Computed values

CaPdAg2 (Cmcm) / r²SCAN / zz component of the Ca electric-field-gradient tensor in its principal axis system: 1.99 ×10²¹ V/m² / asymmetry parameter η of the Ca EFG tensor: 0.58 / abs(C_Q) for Ca: 1.96 MHz / highest zero-field quadrupole resonance frequency of the Ca nuclei: 0.405 MHz / zz component of the Pd electric-field-gradient tensor in its principal axis system: 7.38 ×10²¹ V/m² / asymmetry parameter η of the Pd EFG tensor: 0.27